Simulation summary

(001)-oriented polar orthorhombic Hf$_{0.5}$Zr$_{0.5}$O$_2$ (space group Pca2_1) between short-circuited (110)-oriented tungsten electrodes, 8 cation planes thick, ordered alloy, bcc W strained to fit the film, abrupt single-domain model, polarization counted from cubic fluorite, with Mg in place of all the outermost cations and 1 O removed for each outermost cation at its top interface, polarized away from the top interface / LDA on r2SCAN+rVV10 geometries (remark: not checked against measurements; the film became distorted at an interface) / shift of the top interface's electron barrier from the stoichiometric interface's: 1.03 eV